First-principles data

orthorhombic ZrCoP (0 1 3) surface [Pnma, no. 62], no spin; r²SCAN+rVV10; electron work function: 3.86 eV
Dy2O3 [Ia-3]; PBE0; ΔHf: -3.74 eV atom⁻¹ [lab value: formation enthalpy = -1863.1 kJ/mol (298 K)]
Ga2C4As2N2H16S7 [C2/c]; HSE06; computed E_gap: 3.78 eV
tetragonal Cu2BeGeTe4 [I-4, no. 82], temperature: 300; HSE06; maximum directional lattice thermal conductivity κ_lat at T = 300 K (BTE with HSE06 force constants): 9.82 W/m-K; orientation-averaged phonon thermal conductivity at 300 K excluding phonon-isotope scattering (BTE with the HSE06 hybrid functional): 10.03 W/m-K; four-phonon scattering fraction for heat-carrying phonons at 300 K (BTE, HSE06): 13.6 %; phonon MFP at 50% of cumulative κL at 300 K from the HSE06 Boltzmann transport equation: 151.5 nm; κL along a at 300 K (HSE06, BTE): 9.78 W/m-K; lattice thermal conductivity along the b axis at 300 K from the Boltzmann transport equation with HSE06: 9.78 W/m-K
tetragonal strontium copper tellurate [I4/m, no. 87]; r²SCAN+U+rVV10; ΔHf: -2.14 eV atom⁻¹
rhombohedral LaPaSe4 [R-3m, no. 166]; r²SCANh; ΔHf: -1.94 eV atom⁻¹
tetragonal Ti2Rh3 [I4/mmm, no. 139]; r²SCAN; ρ: 9.15 g/cc; E_hull (compound itself excluded from the hull): 81 meV atom⁻¹; cohesive energy Ec: 5.88 eV atom⁻¹; Fermi-level density of states: 0.74 per eV per atom
orthorhombic Hf6PtC4 [Cmcm, no. 63]; r²SCAN; total magnetic moment per atom: 0.00 Bohr magnetons per atom
cubic TiRh2Be [Fm-3m, no. 225]; r²SCAN; total magnetic moment per atom: 0.00 Bohr magnetons per atom
triclinic AlGe [P-1, no. 2]; G₀W₀@r²SCAN; mean free path for inelastic scattering of 5 eV electrons at the G0W0 level: 3.8 nm
rutile germanium oxide, gap: HSE06, wavelength: 589, thickness: 500; r²SCAN with independent particles and HSE06's gap, at long wavelengths; index of refraction n(λ → ∞) at the independent-particle level: 1.91; zero-frequency birefringence at the independent-particle level: 0.076 [lab value: refractive index = 2.05 (tetragonal, rutile); GeO2 (hexagonal, P3121): size of the birefringence = 0.04]
hexagonal HgWN2 [P63/mmc, no. 194]; HSE06; computed E_gap: 0.00 eV